Calculated properties

According to r²SCAN+rVV10, Ca6AsP2Br3 (space group C2/m) has a volume of 27.0 Å³ per atom.
According to r2SCAN, iron iridium silicide (Fe2IrSi) (space group P4mm) has a volume of 12.1 Å³ per atom.